Within r2SCAN+rVV10, atomic F adsorbed on α-cristobalite SiO2(101) with 4.9 Si-H per nm² (coverage 0.61 per nm²) (remark: at best metastable, as a reacted form is lower in r2SCAN+rVV10; a bond of the surface opens) is found to have a deformation energy of the substrate of 6.45 eV, an adsorbate-surface interaction energy relative to the deformed fragments of -7.39 eV, a nonlocal dispersion component of E_ads of -0.01 eV, a ΔE_ZPE on adsorption of 0.07 eV and a highest-frequency harmonic mode of the adsorbate of 909 cm⁻¹. Within LAK on r2SCAN geometries, a Ga atom (bonded to 4 O at 1.79 to 1.90 Å) in amorphous InGaZnO4 (defect-free, quenched sample 3) (remark: such values missed their lab check; a learned potential made the glass) is found to have a ⁷¹Ga quadrupolar coupling constant C_Q of -14.1 MHz.